Crystal; Space group; System; experimental value; Theory; Remark; Calculated band gap [eV]
Ag2Co2Ir3; Cm; -; -; HSEsol; doubtful: it relaxed to a cell whose proportions differ from the given one's by over 8%; 0.00
C2H5NO2; P1; at 4 GPa; -; DSH; -; 9.13
Se4Te3; C2/m; at 3 GPa; -; HSE06+D3(BJ); -; 0.00
CdS2Te2Zn3; R3m; -; -; B3LYP; -; 1.01
Fe3GeMn2; P63/mmc; -; -; DFT (r2SCAN); -; 0.00
MgNbFeAl; F-43m; -; -; PBE0; -; 1.69
Mo5NbTa6; Immm; -; -; DFT-PBEsol; -; 0.00
gamma-Nb4N3; I4/mmm; +4.5% shear strain between [001] and [100]; unstrained NbN0.75 (alloy): band gap = 0 eV (metallic, no gap); DFT-PBEsol; -; 0.00
In3Al2Sb5; R3m; -; -; M08-SO; -; 2.06
Bi2Se3Sn3Te3; C2/m; (010) plane strained biaxially by +3%; -; DFT-PBEsol; -; 0.00
Au2CdGeSe2Te2; Fmm2; -; -; SCAN; -; 0.00
Ta3Mo4; I4/mmm; on the lattice of Ta3V4; -; r2SCAN+SOC; -; 0.00
ordered Zr0.75Ti0.25Te2; C2/m; -; -; hybrid DFT (HSE06); -; 0.00
PtSe10Ti4; P-3m1; -; -; HSE06+D3(BJ); doubtful; 0.25
CsCdBiBr6; P312; -; -; DFT-PBEsol; -; 3.51
GaO3Sn; P-31m; -; -; DFT (r2SCAN); -; 2.01